| Formula | System | Functional | Remark | Result |
|---|---|---|---|---|
| reaction step Ta(NH)F2(ad) → Ta(HF)NF(ad) over ε-TaN(10-11) with nitrogen termination | - | harmonic transition-state theory on optB88-vdW//rev-vdW-DF2 | the same calculation in rev-vdW-DF2 missed its lab check on barriers | log10 of the forward rate constant in s⁻¹ (200 °C) -9.3; log10 of the forward rate constant in s⁻¹ (300 °C) -5.2; log10 of the forward rate constant in s⁻¹ (400 °C) -2.3; log10 of the backward rate constant in s⁻¹ (300 °C) 9.9 |
| the reaction HI* → H* + I* on Co(0001) | - | harmonic transition-state theory on RPBE//rev-vdW-DF2 | no saddle was found on the path | log10 of the forward rate constant in s⁻¹ (200 °C) 13.0; log10 of the forward rate constant in s⁻¹ (300 °C) 13.1; log10 of the forward rate constant in s⁻¹ (400 °C) 13.1; log10 of the backward rate constant in s⁻¹ (300 °C, per site at unit coverages) -3.5; log10 of the reaction probability per collision from the gas (300 °C) -2.5 |
| the reaction Mo(PF2)2(PF3)* → Mo(PF2)(PF3)* + PF2* on Mo(110) | - | harmonic transition-state theory on r2SCAN+rVV10//rev-vdW-DF2 | the same calculation in rev-vdW-DF2 missed its lab check on barriers; a ligand is bound by another atom than usual; further bonds break past the saddle | log10 of the forward rate constant in s⁻¹ (200 °C) 5.5; log10 of the forward rate constant in s⁻¹ (300 °C) 6.7; log10 of the forward rate constant in s⁻¹ (400 °C) 7.6 |
| reaction AlH2(Cp)* → AlH(Cp)* + H* on Al-terminated Al3Ti(110) | - | harmonic transition-state theory on optB88-vdW//rev-vdW-DF2 | the same calculation in rev-vdW-DF2 missed its lab check on barriers | log10 of the forward rate constant in s⁻¹ (200 °C) 8.7; log10 of the forward rate constant in s⁻¹ (300 °C) 9.6; log10 of the forward rate constant in s⁻¹ (400 °C) 10.2; log10 of the backward rate constant in s⁻¹ (300 °C, per site at unit coverages) 10.6; log10 of the reaction probability per collision from the gas (300 °C) 0.0 |
| step in which adsorbed CH3CH2C(O)CHCCHCHCH and adsorbed O react to give adsorbed CH3CHC(O)CHCCHCHCH and adsorbed OH on Ru(0001) | - | harmonic transition-state theory on optB88-vdW//rev-vdW-DF2 | the same calculation in rev-vdW-DF2 missed its lab check on barriers; the barrier may be too low, as DFT didn't follow the whole path | log10 of the forward rate constant in s⁻¹ (200 °C, per site at unit coverages) 2.0; log10 of the forward rate constant in s⁻¹ (300 °C, per site at unit coverages) 3.9; log10 of the forward rate constant in s⁻¹ (400 °C, per site at unit coverages) 5.2; log10 of the backward rate constant in s⁻¹ (300 °C, per site at unit coverages) 5.7 |
| surface reaction TiNBr3(ads) → TiBr3(ads) + N(ads) on TiN(100) with mixed N/Ti termination | - | harmonic transition-state theory on r2SCAN+rVV10//rev-vdW-DF2 | the same calculation in rev-vdW-DF2 missed its lab check on barriers; the saddle has no imaginary mode on a rigid slab | log10 of the forward rate constant in s⁻¹ (200 °C) -16.0; log10 of the forward rate constant in s⁻¹ (300 °C) -10.9; log10 of the forward rate constant in s⁻¹ (400 °C) -7.4; log10 of the backward rate constant in s⁻¹ (300 °C, per site at unit coverages) 11.4 |
| the reaction CH3CN* + O* → CH2CN* + OH* on Ni(111) | - | harmonic transition-state theory on RPBE//rev-vdW-DF2 | - | log10 of the forward rate constant in s⁻¹ (200 °C, per site at unit coverages) -0.3; log10 of the forward rate constant in s⁻¹ (300 °C, per site at unit coverages) 2.0; log10 of the forward rate constant in s⁻¹ (400 °C, per site at unit coverages) 3.6; log10 of the backward rate constant in s⁻¹ (300 °C, per site at unit coverages) 7.4 |
| reaction Ru(Me-amd)* → Ru* + Me-amd* on Ru/Si-terminated CsCl-type RuSi(110) | Me-amd: N,N'-dimethylacetamidinate | harmonic transition-state theory on RPBE//rev-vdW-DF2 | - | log10 of the forward rate constant in s⁻¹ (200 °C) 0.2; log10 of the forward rate constant in s⁻¹ (300 °C) 2.1; log10 of the forward rate constant in s⁻¹ (400 °C) 3.4; log10 of the backward rate constant in s⁻¹ (300 °C, per site at unit coverages) 7.3 |
| reaction Al(C2H5)3* → Al(C2H5)2* + C2H5* on Al/Ni-terminated NiAl(110) precovered with 1.8 (Cp) per nm² | 1.64 nm² cell | harmonic transition-state theory on rev-vdW-DF2 | this method missed its lab check on clean surfaces' barriers; only an estimate, as no saddle converged; may be too fast, as any rise to the separated fragments isn't counted | log10 of the forward rate constant in s⁻¹ (200 °C) 9.9; log10 of the forward rate constant in s⁻¹ (300 °C) 10.3; log10 of the forward rate constant in s⁻¹ (400 °C) 10.7; log10 of the reaction probability per collision from the gas (300 °C, if the layer doesn't block it) 0.0 |
| reaction [CH3][N]1[SiH]2[N]([CH3])[C]12[CH3]* → cyclo[C(CH3)N(CH3)SiHN(CH3)]* on Ir(111) | - | harmonic transition-state theory on rev-vdW-DF2 | this method missed its lab check on barriers; a pose with a barely broken bond is lower; it probably has a faster way to split; further bonds break past the saddle | log10 of the forward rate constant in s⁻¹ (200 °C) 8.9; log10 of the forward rate constant in s⁻¹ (300 °C) 9.6; log10 of the forward rate constant in s⁻¹ (400 °C) 10.1 |
| CHOH(ads) → COH(ads) + H(ads) on Al3Sc(111) with mixed Al/Sc termination | - | harmonic transition-state theory on rev-vdW-DF2 | this method missed its lab check on barriers | log10 of the forward rate constant in s⁻¹ (200 °C) 0.8; log10 of the forward rate constant in s⁻¹ (300 °C) 3.1; log10 of the forward rate constant in s⁻¹ (400 °C) 4.7; log10 of the backward rate constant in s⁻¹ (300 °C, per site at unit coverages) 7.1 |
| dissociation of adsorbed RhCl(PF3)2 into adsorbed Rh(PF3)2 and Cl on NH-precovered Rh(111) (3.8 NH per nm²) | 1.57 nm² cell | harmonic transition-state theory on RPBE//rev-vdW-DF2 | it may split as it lands; may be too fast, as any rise to the separated fragments isn't counted | log10 of the forward rate constant in s⁻¹ (200 °C) 9.4; log10 of the forward rate constant in s⁻¹ (300 °C) 10.0; log10 of the forward rate constant in s⁻¹ (400 °C) 10.5 |
| CH2CHCH(ads) → CHCHCH(ads) + H(ads) on IrAl(110) with mixed Al/Ir termination | - | harmonic transition-state theory on RPBE//rev-vdW-DF2 | - | log10 of the forward rate constant in s⁻¹ (200 °C) 10.3; log10 of the forward rate constant in s⁻¹ (300 °C) 10.9; log10 of the forward rate constant in s⁻¹ (400 °C) 11.2; log10 of the backward rate constant in s⁻¹ (300 °C, per site at unit coverages) 5.5 |
| reaction (Cp)* → CHCHCHCHCH* on Ni/Si-terminated NiSi(111) | - | harmonic transition-state theory on RPBE//rev-vdW-DF2 | - | log10 of the forward rate constant in s⁻¹ (200 °C) -4.0; log10 of the forward rate constant in s⁻¹ (300 °C) -1.0; log10 of the forward rate constant in s⁻¹ (400 °C) 1.1; log10 of the backward rate constant in s⁻¹ (300 °C) 2.7 |
| SiBr3(ads) → SiBr2(ads) + Br(ads) on TiSi(210) (Si termination, b < c < a setting) | - | harmonic transition-state theory on RPBE//rev-vdW-DF2 | - | log10 of the forward rate constant in s⁻¹ (200 °C) 11.8; log10 of the forward rate constant in s⁻¹ (300 °C) 12.0; log10 of the forward rate constant in s⁻¹ (400 °C) 12.1; log10 of the backward rate constant in s⁻¹ (300 °C, per site at unit coverages) 10.4 |
| splitting of chemisorbed Ta(CH3)2 into adsorbed Ta(CH2)(CH3) and a hydrogen adatom on Si-terminated TaSi2(10-12) | - | harmonic transition-state theory on rev-vdW-DF2 | this method missed its lab check on barriers; the barrier may be too low, as DFT didn't follow the whole path | log10 of the forward rate constant in s⁻¹ (200 °C) 6.1; log10 of the forward rate constant in s⁻¹ (300 °C) 7.4; log10 of the forward rate constant in s⁻¹ (400 °C) 8.2; log10 of the backward rate constant in s⁻¹ (300 °C, per site at unit coverages) 3.4 |